Simulation summary

[ωB97M-V/SMD//B3LYP-D4] In-Sb bond breaking by OH⁻(aq) in InSb modeled as an InCl₂(H₂O)-SbH₂ cluster, microsolvated by 3 additional H2O, c(etchant) = 1 mol/L, bond hydrolysis (remark: this method missed its lab check; the metal has fewer neighbors than in many solids, so may react far more easily than its film; the metal may hold too few waters; ωB97M-V's barriers on metals are below measured ones): gas-phase ΔEel part of the activation Gibbs energy at 25 °C = 120.1 kJ/mol, continuum solvation contribution to ΔG‡ at 25 °C = 14.5 kJ/mol, ZPE contribution to ΔG‡ at 25 °C = -14.2 kJ/mol, thermal enthalpy part of the Gibbs energy barrier at 25 °C = -2.8 kJ/mol, −TΔ‡S (25 °C) = 3.9 kJ/mol
[ωB97M-V/SMD//B3LYP-D4] aqueous cleavage of the Ga-O bond of Ga(OH)2(H2O)-OIn(OH)2(H2O) (a cluster model of an oxide of In, Ga, Zn or Sn, such as IGZO or ITO) by HF with H3O⁺, via initial addition of the incoming ligand to the metal, 1 M etchant as a preformed complex, 3 added explicit waters (remark: this method missed its lab check; the metal has fewer neighbors than in many solids, so may react far more easily than its film; the metal may hold too few waters; ωB97M-V's barriers on metals are below measured ones; forms with a further bridge, which can be much lower, were left out): gas-phase ΔEel part of the activation Gibbs energy at 25 °C = 136.9 kJ/mol, continuum solvation contribution to ΔG‡ at 25 °C = -62.5 kJ/mol, ZPE contribution to ΔG‡ at 25 °C = -17.0 kJ/mol, thermal enthalpy part of the Gibbs energy barrier at 25 °C = -1.9 kJ/mol, −TΔ‡S (25 °C) = 1.7 kJ/mol
[ωB97M-V/SMD//B3LYP-D4] solution-phase oxidation by ClO⁻ of the Si–Si linkage in Si(SiH₃)F₂–SiH₃ (a cluster mimicking silicon, with water as solvent), 1 M etchant, +3 explicit H2O, multi-step oxidation (remark: this method missed its lab check; rough, as its top isn't a saddle): gas-phase ΔEel part of the activation Gibbs energy at 25 °C = 67.3 kJ/mol, continuum solvation contribution to ΔG‡ at 25 °C = -17.5 kJ/mol, ZPE contribution to ΔG‡ at 25 °C = -4.4 kJ/mol, thermal enthalpy part of the Gibbs energy barrier at 25 °C = 0.7 kJ/mol, −TΔ‡S (25 °C) = -2.0 kJ/mol
[ωB97M-V/SMD//B3LYP-D4] the aqueous cleavage of the Si-O bond of Si(CH3)(OH)2-OSi(OH)3 (a cluster model of a low-k organosilicate) by HF with H3O⁺, 3 further explicit waters, etchant at 1 mol/L, its parts already together, associative path (remark: this method missed its lab check): gas-phase ΔEel part of the activation Gibbs energy at 25 °C = -114.7 kJ/mol, continuum solvation contribution to ΔG‡ at 25 °C = 93.8 kJ/mol, ZPE contribution to ΔG‡ at 25 °C = 14.8 kJ/mol, thermal enthalpy part of the Gibbs energy barrier at 25 °C = -2.5 kJ/mol, −TΔ‡S (25 °C) = 62.5 kJ/mol
[ωB97M-V/SMD//B3LYP-D4] Si–Si bond cleavage by water in the presence of aqueous ethylenediamine in the Si model cluster SiH(SiH₃)₂-SiH₃, microsolvated by 3 extra waters, 1 mol/L etchant, associative route (remark: this method missed its lab check): gas-phase ΔEel part of the activation Gibbs energy at 25 °C = 58.6 kJ/mol, continuum solvation contribution to ΔG‡ at 25 °C = -22.6 kJ/mol, ZPE contribution to ΔG‡ at 25 °C = -6.2 kJ/mol, thermal enthalpy part of the Gibbs energy barrier at 25 °C = 1.0 kJ/mol, −TΔ‡S (25 °C) = 50.7 kJ/mol
[ωB97M-V/SMD//B3LYP-D4] the aqueous cleavage of the Ga-O bond of GaF2(H2O)-OGa(OH)2(H2O) (a cluster model of Ga2O3) by acid hydrolysis with H3O⁺, 3 further explicit waters, etchant at 1 mol/L, hydrolysis (remark: this method missed its lab check; the metal has fewer neighbors than in many solids, so may react far more easily than its film; the metal may hold too few waters; ωB97M-V's barriers on metals are below measured ones; forms with a further bridge, which can be much lower, were left out): gas-phase ΔEel part of the activation Gibbs energy at 25 °C = 51.5 kJ/mol, continuum solvation contribution to ΔG‡ at 25 °C = -12.3 kJ/mol, ZPE contribution to ΔG‡ at 25 °C = -0.7 kJ/mol, thermal enthalpy part of the Gibbs energy barrier at 25 °C = -4.0 kJ/mol, −TΔ‡S (25 °C) = 7.2 kJ/mol
[ωB97M-V/SMD//B3LYP-D4] Si nitride Si-N scission by H₃PO₄ (Si(NH₂)₃-NHSiH₃ cluster, aqueous phase), microsolvated by 3 extra waters, 1 mol/L etchant, associative route (remark: this method missed its lab check; probably overstates the barrier, as another protonated group would leave first; ωB97M-V's Si-N barriers are far below those from measured etch rates): gas-phase ΔEel part of the activation Gibbs energy at 25 °C = 185.3 kJ/mol, continuum solvation contribution to ΔG‡ at 25 °C = -121.9 kJ/mol, ZPE contribution to ΔG‡ at 25 °C = -9.3 kJ/mol, thermal enthalpy part of the Gibbs energy barrier at 25 °C = -2.9 kJ/mol, −TΔ‡S (25 °C) = 5.7 kJ/mol
[ωB97M-V/SMD//B3LYP-D4] Ge–Ge scission by F⁻ in aqueous media (germanium modeled as the Ge(GeH₃)₃–GeH₃ cluster), 3 extra explicit H2O, [etchant] = 1 M, direct route, no adduct (remark: this method missed its lab check; ωB97M-V's barriers for Ge and SiGe are far above those from measured etch rates): gas-phase ΔEel part of the activation Gibbs energy at 25 °C = 39.9 kJ/mol, continuum solvation contribution to ΔG‡ at 25 °C = 82.2 kJ/mol, ZPE contribution to ΔG‡ at 25 °C = -9.7 kJ/mol, thermal enthalpy part of the Gibbs energy barrier at 25 °C = -0.2 kJ/mol, −TΔ‡S (25 °C) = 57.6 kJ/mol
[ωB97M-V/SMD//B3LYP-D4] breaking of the In–P bond in the InP model compound In(OH)₂(H₂O)-PH₂ by ethanoic acid under aqueous conditions, 3 added explicit waters, c(etchant) = 1 mol/L, via initial addition of the new group to the metal (remark: this method missed its lab check; the metal has fewer neighbors than in many solids, so may react far more easily than its film; the metal may hold too few waters; ωB97M-V's barriers on metals are below measured ones): gas-phase ΔEel part of the activation Gibbs energy at 25 °C = 150.0 kJ/mol, continuum solvation contribution to ΔG‡ at 25 °C = -36.6 kJ/mol, ZPE contribution to ΔG‡ at 25 °C = -14.7 kJ/mol, thermal enthalpy part of the Gibbs energy barrier at 25 °C = -2.1 kJ/mol, −TΔ‡S (25 °C) = 4.8 kJ/mol
[ωB97M-V/SMD//B3LYP-D4] the aqueous cleavage of the Si-O bond of SiF2-O in the ring SiF2O(SiH2O)3 (a cluster model of SiO2) by HF2⁻, 3 further explicit waters, etchant at 1 mol/L, associative path (remark: this method missed its lab check): gas-phase ΔEel part of the activation Gibbs energy at 25 °C = 73.9 kJ/mol, continuum solvation contribution to ΔG‡ at 25 °C = -48.8 kJ/mol, ZPE contribution to ΔG‡ at 25 °C = -4.0 kJ/mol, thermal enthalpy part of the Gibbs energy barrier at 25 °C = -2.9 kJ/mol, −TΔ‡S (25 °C) = 5.9 kJ/mol
[ωB97M-V/SMD//B3LYP-D4] Si nitride Si-N scission by NH₃ (Si(NH₂)₂F-NHSiH₃ cluster, aqueous phase), microsolvated by 3 extra waters, 1 mol/L etchant, associative route (remark: this method missed its lab check; probably overstates the barrier, as another protonated group would leave first; ωB97M-V's Si-N barriers are far below those from measured etch rates): gas-phase ΔEel part of the activation Gibbs energy at 25 °C = 102.6 kJ/mol, continuum solvation contribution to ΔG‡ at 25 °C = -23.9 kJ/mol, ZPE contribution to ΔG‡ at 25 °C = 3.9 kJ/mol, thermal enthalpy part of the Gibbs energy barrier at 25 °C = -5.9 kJ/mol, −TΔ‡S (25 °C) = 13.4 kJ/mol
[ωB97M-V/SMD//B3LYP-D4] aqueous cleavage of the Si-As bond of SiH2(OH)-AsH2 (a cluster model of arsenic-doped silicon) by F⁻, microsolvated by 3 extra waters, 1 mol/L etchant, associative route (remark: this method missed its lab check): gas-phase ΔEel part of the activation Gibbs energy at 25 °C = -109.3 kJ/mol, continuum solvation contribution to ΔG‡ at 25 °C = 80.7 kJ/mol, ZPE contribution to ΔG‡ at 25 °C = 13.9 kJ/mol, thermal enthalpy part of the Gibbs energy barrier at 25 °C = -4.1 kJ/mol, −TΔ‡S (25 °C) = 61.9 kJ/mol
[ωB97M-V/SMD//B3LYP-D4] the aqueous cleavage of the Hf-N bond of Hf(NH2)3-NHHf(NH2)3 (a cluster model of a nitrogen-rich nitride of Hf) by HF, 3 further explicit waters, etchant at 1 mol/L, a path on which the metal first binds the new group (remark: this method missed its lab check; the metal has fewer neighbors than in many solids, so may react far more easily than its film; the metal may hold too few waters; ωB97M-V's barriers on metals are below measured ones; forms with a further bridge, which can be much lower, were left out): gas-phase ΔEel part of the activation Gibbs energy at 25 °C = 96.8 kJ/mol, continuum solvation contribution to ΔG‡ at 25 °C = -46.3 kJ/mol, ZPE contribution to ΔG‡ at 25 °C = -2.4 kJ/mol, thermal enthalpy part of the Gibbs energy barrier at 25 °C = -0.8 kJ/mol, −TΔ‡S (25 °C) = 1.0 kJ/mol
[ωB97M-V/SMD//B3LYP-D4] aqueous cleavage of the Si-N bond of Si(OPO(OH)2)(OH)2-NHSiH3 (a cluster model of nitride in phosphoric acid) by HF2⁻, microsolvated by 3 extra waters, 1 mol/L etchant, associative route (remark: this method missed its lab check; ωB97M-V's Si-N barriers are far below those from measured etch rates): gas-phase ΔEel part of the activation Gibbs energy at 25 °C = 77.9 kJ/mol, continuum solvation contribution to ΔG‡ at 25 °C = -47.2 kJ/mol, ZPE contribution to ΔG‡ at 25 °C = -4.6 kJ/mol, thermal enthalpy part of the Gibbs energy barrier at 25 °C = -4.7 kJ/mol, −TΔ‡S (25 °C) = 10.3 kJ/mol
[ωB97M-V/SMD//B3LYP-D4] Si-Si bond oxidation step with HO₂⁻(aq) for SiH(OH)-Si on a (100)-like edge of a ten-atom cage cluster cut from bulk Si and terminated with H, 1 M etchant, +3 explicit H2O, multi-step oxidation (remark: this method missed its lab check): gas-phase ΔEel part of the activation Gibbs energy at 25 °C = 23.7 kJ/mol, continuum solvation contribution to ΔG‡ at 25 °C = 12.6 kJ/mol, ZPE contribution to ΔG‡ at 25 °C = -2.0 kJ/mol, thermal enthalpy part of the Gibbs energy barrier at 25 °C = -2.6 kJ/mol, −TΔ‡S (25 °C) = 6.6 kJ/mol
[ωB97M-V/SMD//B3LYP-D4] the aqueous cleavage of the Si-N bond of Si(NH2)3-NHSi(NH2)3 (a cluster model of silicon nitride) by H3PO4, 3 further explicit waters, etchant at 1 mol/L, associative path (remark: this method missed its lab check; probably overstates the barrier, as another protonated group would leave first; ωB97M-V's Si-N barriers are far below those from measured etch rates): gas-phase ΔEel part of the activation Gibbs energy at 25 °C = 131.5 kJ/mol, continuum solvation contribution to ΔG‡ at 25 °C = -84.5 kJ/mol, ZPE contribution to ΔG‡ at 25 °C = -10.3 kJ/mol, thermal enthalpy part of the Gibbs energy barrier at 25 °C = -0.7 kJ/mol, −TΔ‡S (25 °C) = 0.6 kJ/mol
[ωB97M-V/SMD//B3LYP-D4] aqueous reaction Si(OH)₂F-CH₃ + H2O (Si–C cleavage, low-k organosilicate cluster model), in neat water with 3 additional explicit waters, direct route without adduct formation (remark: this method missed its lab check): gas-phase ΔEel part of the activation Gibbs energy at 25 °C = 123.5 kJ/mol, continuum solvation contribution to ΔG‡ at 25 °C = 7.6 kJ/mol, ZPE contribution to ΔG‡ at 25 °C = 4.8 kJ/mol, thermal enthalpy part of the Gibbs energy barrier at 25 °C = -5.6 kJ/mol, −TΔ‡S (25 °C) = 55.4 kJ/mol
[ωB97M-V/SMD//B3LYP-D4] Si(GeH₃)(OH)₂-GeH₃ + CH3C(O)OOH reaction in water (Si-Ge bond oxidation, cluster model of SiGe), 1 M etchant, +3 explicit H2O, multi-step oxidation (remark: this method missed its lab check; ωB97M-V's barriers for Ge and SiGe are far above those from measured etch rates): gas-phase ΔEel part of the activation Gibbs energy at 25 °C = 24.3 kJ/mol, continuum solvation contribution to ΔG‡ at 25 °C = -11.8 kJ/mol, ZPE contribution to ΔG‡ at 25 °C = 0.9 kJ/mol, thermal enthalpy part of the Gibbs energy barrier at 25 °C = -4.0 kJ/mol, −TΔ‡S (25 °C) = 64.1 kJ/mol
[ωB97M-V/SMD//B3LYP-D4] the aqueous cleavage of the Ge-Si bond of Ge(GeH3)(SiH3)(OH)-SiH3 (a cluster model of SiGe) by HF, 3 further explicit waters, etchant at 1 mol/L, direct path with no adduct (remark: this method missed its lab check; ωB97M-V's barriers for Ge and SiGe are far above those from measured etch rates): gas-phase ΔEel part of the activation Gibbs energy at 25 °C = 128.7 kJ/mol, continuum solvation contribution to ΔG‡ at 25 °C = -20.0 kJ/mol, ZPE contribution to ΔG‡ at 25 °C = -6.7 kJ/mol, thermal enthalpy part of the Gibbs energy barrier at 25 °C = 0.3 kJ/mol, −TΔ‡S (25 °C) = 51.8 kJ/mol
[ωB97M-V/SMD//B3LYP-D4] the aqueous cleavage of the P-O bond of PO(OH)2-OSi(OH)3 (a cluster model of phosphosilicate glass) by acid hydrolysis with H3O⁺, 3 further explicit waters, etchant at 1 mol/L, associative path (remark: this method missed its lab check; probably too high, as the hydronium must stay beside the bond): gas-phase ΔEel part of the activation Gibbs energy at 25 °C = -12.1 kJ/mol, continuum solvation contribution to ΔG‡ at 25 °C = 61.2 kJ/mol, ZPE contribution to ΔG‡ at 25 °C = 10.9 kJ/mol, thermal enthalpy part of the Gibbs energy barrier at 25 °C = -8.6 kJ/mol, −TΔ‡S (25 °C) = 71.9 kJ/mol
[ωB97M-V/SMD//B3LYP-D4] acid-assisted (H₃O⁺) Si–N bond breaking by H2O at Si(OH)₂-NH in the Si3N4 model ring Si(OH)₂NH(SiH₂NH)₃ in aqueous medium, microsolvated by 3 extra waters, 1 mol/L etchant, associative route (remark: this method missed its lab check; ωB97M-V's Si-N barriers are far below those from measured etch rates): gas-phase ΔEel part of the activation Gibbs energy at 25 °C = -110.6 kJ/mol, continuum solvation contribution to ΔG‡ at 25 °C = 66.8 kJ/mol, ZPE contribution to ΔG‡ at 25 °C = 21.9 kJ/mol, thermal enthalpy part of the Gibbs energy barrier at 25 °C = -6.5 kJ/mol, −TΔ‡S (25 °C) = 69.6 kJ/mol
[ωB97M-V/SMD//B3LYP-D4] aqueous cleavage of the Ti-N bond of Ti(OOH)(OH)2-NHTi(OH)3 (a cluster model of titanium nitride in peroxide) by H3PO4, 3 added explicit waters, c(etchant) = 1 mol/L, via initial addition of the new group to the metal (remark: this method missed its lab check; the metal has fewer neighbors than in many solids, so may react far more easily than its film; the metal may hold too few waters; ωB97M-V's barriers on metals are below measured ones; forms with a further bridge, which can be much lower, were left out): gas-phase ΔEel part of the activation Gibbs energy at 25 °C = 99.3 kJ/mol, continuum solvation contribution to ΔG‡ at 25 °C = -69.5 kJ/mol, ZPE contribution to ΔG‡ at 25 °C = 6.1 kJ/mol, thermal enthalpy part of the Gibbs energy barrier at 25 °C = -1.9 kJ/mol, −TΔ‡S (25 °C) = 3.9 kJ/mol
[ωB97M-V/SMD//B3LYP-D4] Si nitride Si-N scission by HCl (Si(NH₂)₃-N(SiH₃)₂ cluster, aqueous phase), adduct-free direct pathway, 1 M etchant as a preformed complex, 3 added explicit waters (remark: this method missed its lab check; probably overstates the barrier, as another protonated group would leave first; ωB97M-V's Si-N barriers are far below those from measured etch rates): gas-phase ΔEel part of the activation Gibbs energy at 25 °C = 122.9 kJ/mol, continuum solvation contribution to ΔG‡ at 25 °C = 73.9 kJ/mol, ZPE contribution to ΔG‡ at 25 °C = -26.1 kJ/mol, thermal enthalpy part of the Gibbs energy barrier at 25 °C = 5.3 kJ/mol, −TΔ‡S (25 °C) = -11.1 kJ/mol
[ωB97M-V/SMD//B3LYP-D4] aqueous Si-N scission with H₃PO₄ as the etching species (Si(OH)₃-NHCH₃ cluster for SiCN), microsolvated by 3 extra waters, 1 mol/L etchant, associative route (remark: this method missed its lab check; ωB97M-V's Si-N barriers are far below those from measured etch rates): gas-phase ΔEel part of the activation Gibbs energy at 25 °C = 8.0 kJ/mol, continuum solvation contribution to ΔG‡ at 25 °C = 34.1 kJ/mol, ZPE contribution to ΔG‡ at 25 °C = -10.2 kJ/mol, thermal enthalpy part of the Gibbs energy barrier at 25 °C = 1.4 kJ/mol, −TΔ‡S (25 °C) = -3.9 kJ/mol
[ωB97M-V/SMD//B3LYP-D4] aqueous-phase OH⁻ attack cleaving the Hf–N linkage of the Hf(OH)₃-NH₂ cluster representing an oxidized hafnium nitride surface, microsolvated by 3 additional H2O, c(etchant) = 1 mol/L, bond hydrolysis (remark: this method missed its lab check; the metal has fewer neighbors than in many solids, so may react far more easily than its film; the metal may hold too few waters; ωB97M-V's barriers on metals are below measured ones): gas-phase ΔEel part of the activation Gibbs energy at 25 °C = -12.5 kJ/mol, continuum solvation contribution to ΔG‡ at 25 °C = 53.0 kJ/mol, ZPE contribution to ΔG‡ at 25 °C = 1.5 kJ/mol, thermal enthalpy part of the Gibbs energy barrier at 25 °C = -3.1 kJ/mol, −TΔ‡S (25 °C) = 8.1 kJ/mol
[ωB97M-V/SMD//B3LYP-D4] breaking of the silicon-silicon bond in SiF₃-SiH₃ (a molecular model of silicon) by the HF₂⁻ ion in water, microsolvated by 3 extra waters, 1 mol/L etchant, associative route (remark: this method missed its lab check): gas-phase ΔEel part of the activation Gibbs energy at 25 °C = 152.1 kJ/mol, continuum solvation contribution to ΔG‡ at 25 °C = -95.3 kJ/mol, ZPE contribution to ΔG‡ at 25 °C = -3.1 kJ/mol, thermal enthalpy part of the Gibbs energy barrier at 25 °C = -2.9 kJ/mol, −TΔ‡S (25 °C) = 7.7 kJ/mol
[ωB97M-V/SMD//B3LYP-D4] aqueous cleavage of the Si-N bond of Si(NHSiH3)2F-NHSiH3 (a cluster model of silicon nitride) by water (helped by NH4⁺), microsolvated by 3 extra waters, 1 mol/L etchant, associative route (remark: this method missed its lab check; ωB97M-V's Si-N barriers are far below those from measured etch rates): gas-phase ΔEel part of the activation Gibbs energy at 25 °C = -34.2 kJ/mol, continuum solvation contribution to ΔG‡ at 25 °C = 27.0 kJ/mol, ZPE contribution to ΔG‡ at 25 °C = 15.3 kJ/mol, thermal enthalpy part of the Gibbs energy barrier at 25 °C = -4.4 kJ/mol, −TΔ‡S (25 °C) = 65.6 kJ/mol
[ωB97M-V/SMD//B3LYP-D4] SiHF₂-GeH₃ + CH3C(O)OOH reaction in water (Si-Ge bond oxidation, cluster model of SiGe), 1 M etchant, +3 explicit H2O, multi-step oxidation (remark: this method missed its lab check; ωB97M-V's barriers for Ge and SiGe are far above those from measured etch rates): gas-phase ΔEel part of the activation Gibbs energy at 25 °C = 23.1 kJ/mol, continuum solvation contribution to ΔG‡ at 25 °C = -29.0 kJ/mol, ZPE contribution to ΔG‡ at 25 °C = 1.4 kJ/mol, thermal enthalpy part of the Gibbs energy barrier at 25 °C = 0.5 kJ/mol, −TΔ‡S (25 °C) = 52.9 kJ/mol
[ωB97M-V/SMD//B3LYP-D4] aqueous cleavage of the Si-O bond of Si(CH3)(OH)2-OSiH3 (a cluster model of a low-k organosilicate) by water (helped by NH4⁺), microsolvated by 3 extra waters, 1 mol/L etchant, associative route (remark: this method missed its lab check): gas-phase ΔEel part of the activation Gibbs energy at 25 °C = 36.4 kJ/mol, continuum solvation contribution to ΔG‡ at 25 °C = 2.0 kJ/mol, ZPE contribution to ΔG‡ at 25 °C = 10.5 kJ/mol, thermal enthalpy part of the Gibbs energy barrier at 25 °C = -9.9 kJ/mol, −TΔ‡S (25 °C) = 74.6 kJ/mol
[ωB97M-V/SMD//B3LYP-D4] the aqueous cleavage of the Zn-O bond of Zn(OH)(H2O)2-OZn(OH)(H2O)2 (a cluster model of an oxide of In, Ga, Zn or Sn, such as IGZO or ITO) by NH3, 3 further explicit waters, etchant at 1 mol/L, a path on which the metal first binds the new group (remark: this method missed its lab check; the metal has fewer neighbors than in many solids, so may react far more easily than its film; the metal may hold too few waters; ωB97M-V's barriers on metals are below measured ones; forms with a further bridge, which can be much lower, were left out): gas-phase ΔEel part of the activation Gibbs energy at 25 °C = 65.8 kJ/mol, continuum solvation contribution to ΔG‡ at 25 °C = -21.2 kJ/mol, ZPE contribution to ΔG‡ at 25 °C = -7.7 kJ/mol, thermal enthalpy part of the Gibbs energy barrier at 25 °C = 0.5 kJ/mol, −TΔ‡S (25 °C) = -1.2 kJ/mol
[ωB97M-V/SMD//B3LYP-D4] aqueous cleavage of the Al-N bond of Al(OH)2(H2O)-NHAl(OH)2(H2O) (a cluster model of AlN) by NH2OH (by its O), 3 added explicit waters, c(etchant) = 1 mol/L, via initial addition of the new group to the metal (remark: this method missed its lab check; the metal has fewer neighbors than in many solids, so may react far more easily than its film; the metal may hold too few waters; ωB97M-V's barriers on metals are below measured ones; forms with a further bridge, which can be much lower, were left out): gas-phase ΔEel part of the activation Gibbs energy at 25 °C = 45.2 kJ/mol, continuum solvation contribution to ΔG‡ at 25 °C = 10.5 kJ/mol, ZPE contribution to ΔG‡ at 25 °C = -3.4 kJ/mol, thermal enthalpy part of the Gibbs energy barrier at 25 °C = -1.9 kJ/mol, −TΔ‡S (25 °C) = 5.3 kJ/mol
[ωB97M-V/SMD//B3LYP-D4] aqueous reaction SiF₃-N(SiH₃)₂ + HF + H₃O⁺ (Si–N cleavage, silicon nitride cluster model), associative reaction path, 1 M etchant as a preformed complex, 3 added explicit waters (remark: this method missed its lab check; ωB97M-V's Si-N barriers are far below those from measured etch rates): gas-phase ΔEel part of the activation Gibbs energy at 25 °C = 38.5 kJ/mol, continuum solvation contribution to ΔG‡ at 25 °C = -64.4 kJ/mol, ZPE contribution to ΔG‡ at 25 °C = 14.5 kJ/mol, thermal enthalpy part of the Gibbs energy barrier at 25 °C = 0.5 kJ/mol, −TΔ‡S (25 °C) = 55.7 kJ/mol